According to r2SCAN meta-GGA, Tc2O2F3 (C2/c) has an average volume per atom of 12 Å³/atom.